Computed values

Formula & Case & Theory & Remark & Result \\
\hline
amorphous In-Ga-Zn oxide (In:Ga:Zn = 2:1:1) & O atom (neighbours Ga at 1.88 Å (which has 4 O), In at 2.12 Å (5 O), In at 2.27 Å (6 O), In at 2.51 Å (5 O); 2.84 Å from the defect) at an O vacancy holding one H (charge +1; as H on metal; the missing O was bonded to 3 In and 1 Ga; nearest metals In at 2.0 Å, Ga at 2.0 Å, In at 2.7 Å, In at 3.3 Å and Ga at 3.6 Å) & HSE06 on r2SCAN geometries & such values missed their lab check; a learned potential made the glass & electric quadrupole coupling constant C_Q of the O-17 nucleus -1.69 MHz; electric-field-gradient (EFG) asymmetry η 0.85 \\
Pd 3-atom cluster supported on TiN(111) with a complete NH layer occupying the next layer of N sites & lowest-energy structure found, unreacted with the surface & RPBE & the same calculation in r2SCAN+rVV10 missed its lab check; a lower flat form between the capping groups may have been missed; an idealized termination & binding energy per atom relative to isolated adatoms (positive = bound) 0.81 eV; E_(N−1) + E$_1$ − E$_N$ (adsorbed clusters and isolated adatom) 1.71 eV; E$_b$/n relative to isolated gas-phase atoms (positive = bound) 1.33 eV \\